Simulation summary

| Compound | Space group | Case | Method | Remark | Mean Fermi speed [10⁵ m/s] |
|---|---|---|---|---|---|
| SnZn2Hg | F-43m | at 3 GPa | DFT-PBE | - | 11.76 |
| CdAu3 | Pm-3m | at 12 GPa | DFT-PBE | doubtful | 11.19 |